{"formula": "Ir2CoPtGe4Si4", "sg": "P2/m", "xc": "mBEEF", "E_form [eV/atom]": -0.34}
{"formula": "zinc-blende BePo", "sg": "F-43m, cubic", "xc": "HSE06", "E_form [eV/atom]": -0.18}